First-principles data

* Ca3CuAl3Sn2 (#189): PBEsol bulk elastic modulus 57 GPa
* Ga4PAs2Sb (Amm2): PBEsol bulk elastic modulus 66 GPa
* Zn2BiSbO6 (#148): SevenNet-0 (machine-learned potential) bulk elastic modulus 129 GPa
* Ba2Cd3AgGe4 (#21): PET-MAD-S 1.6 (machine-learned potential) bulk elastic modulus 51 GPa
* Mg2Cd2SeS3 (P1): PBEsol bulk elastic modulus 49 GPa
* FrCs3Br4Cl4 (#38): PBEsol bulk elastic modulus 9 GPa
* Mg2NiZn (#225): PBEsol bulk elastic modulus 77 GPa
* ordered GaAl0.5In0.5NAs (#6): PBEsol bulk elastic modulus 102 GPa
* KGeP (R3m): LDA bulk elastic modulus 43 GPa
* BaSr2Hf3O9 (#123): MACE-MPA-0+D3(BJ) (machine-learned potential) bulk elastic modulus 168 GPa
* Ta2TiCo9 (#164): PBEsol bulk elastic modulus 263 GPa
* ordered Mg0.25Zn0.75WO4 (#3): PBEsol bulk elastic modulus 153 GPa
* AgMgRhH6 (#216): MACE-MPA-0 (machine-learned potential) bulk elastic modulus 71 GPa
* ordered W0.5Mo0.5Ru (#47): PET-OMat-S (machine-learned potential) bulk elastic modulus 276 GPa
* HfGeAs (#129): PBEsol bulk elastic modulus 125 GPa
* Hf3Rh3Ni2B (#189): PBEsol bulk elastic modulus 218 GPa